Simulation summary

| Formula | Symmetry | Case | expt. | Method | Remark | Result |
|---|---|---|---|---|---|---|
| TmIr2 | Fd-3m, No. 227 | (100) slab, half a plane of Ir termination above Tm | - | DFT-r2SCAN | - | surface energy per unit area 2.3 J/m² |
| ordered Ga0.25Al0.75N | P-43m, No. 215 | N_{Ga} defect, in the growth that favours it most | - | r2SCAN with HSE06 band edges | - | formation energy with the Fermi level at midgap 9.19 eV |
| InGaZnO4 | P2/m, No. 10 | (Hf_{In}–V_{Ga}) defect complex, an ordered alloy | - | DFT-r2SCAN | Hf_In–v_Ga can rearrange into a lower defect | metastable acceptor ionization energy (0/-1) 0.40 eV |
| RbBaScSi3O9 | P21/c | Rb on Ba's site | - | DFT-HSE06 | further charges may be stable | acceptor ionization energy (0/-1) 0.75 eV; (0/-1) thermodynamic transition level below the conduction band edge 5.75 eV |
| tetragonal scheelite BiVO4 | I41/a, No. 88 | Bi_{i} defect, in the growth that favours it most | - | r2SCAN with HSE06 band edges | - | formation energy with the Fermi level at midgap 2.08 eV |
| ordered CdSe0.5S0.5 | P3m1, No. 156 | Se_{S} defect, in the growth that favours it most | - | r2SCAN+rVV10 with HSE06 band edges | - | energy of formation for net charge 0 with the electron chemical potential at the VBM 0.01 eV |
| Ba2SrMoO6 | C2/m, No. 12 | (11-1) slab, O termination above 2 Ba and, on the other side, O termination above SrMoO2 | - | DFT-r2SCAN | - | mean specific surface energy 0.78 J/m²; E − E_VBM of occupied surface states 0.42 eV; tensile surface stress averaged over both faces and all in-plane directions 1.0 N/m |
| spinel ZnFe2O4 | Fd-3m, No. 227 | - | formation enthalpy = -1179 kJ/mol (298 K) | r2SCAN+U | - | formation enthalpy -1.7 eV/atom |
| CuNiF5 | P-1, No. 2 | - | - | DFT-r2SCAN | - | formation enthalpy -1.9 eV/atom |
| 4H-SiC | - | substitutional phosphorus impurity at the carbon site neighboring a substitutional vanadium impurity at the silicon site | - | DFT-HSE06 | - | binding energy E_b (Fermi level at the valence band maximum, positive means attraction) 0.28 eV; binding energy E_b (Fermi level in the middle of the gap, positive means attraction) 0.76 eV; binding energy E_b (Fermi level at the conduction band minimum, positive means attraction) 1.15 eV; binding energy E_b (neutral defects, positive means attraction) 2.33 eV |
| CsAgF3 | I4/mcm, No. 140 | (110) slab, half a plane of Cs termination above F | - | DFT-r2SCAN | - | scalar surface stress ½ Tr f (positive if tensile) 0.4 N/m |
| InGeO3 | P-31m, No. 162 | N_{O} defect, in the growth that favours it most | - | r2SCAN with HSE06 band edges | - | energy of formation for net charge 0 with the electron chemical potential at the VBM 2.72 eV; energy of formation for net charge -1 with the electron chemical potential at the VBM 4.46 eV |
| CaSnF6 | R-3, No. 148 | F_{i} defect, in the growth that favours it most | - | r2SCAN with HSE06 band edges | - | energy of formation for net charge +1 with the electron chemical potential at the VBM 0.62 eV; energy of formation for net charge 0 with the electron chemical potential at the VBM 1.90 eV; energy of formation for net charge -1 with the electron chemical potential at the VBM 4.86 eV |
| Ba2Ge | Pnma, No. 62 | As_{Ge} defect | - | r2SCAN with HSE06 band edges | further charges may be stable | (+1/0) thermodynamic transition level above the valence band edge 0.31 eV; donor ionization energy (+1/0) 0.00 eV |
| Mn2In2O7 | Fd-3m, No. 227 | (110) slab, half a plane of MnIn termination above 2 O | - | r2SCAN+U | - | surface energy per unit area 2.1 J/m² |
| Ge0.938Fe0.062Se2 | I-42d | random alloy | - | r2SCAN+rVV10 | - | average volume per atom 27 A^3/atom |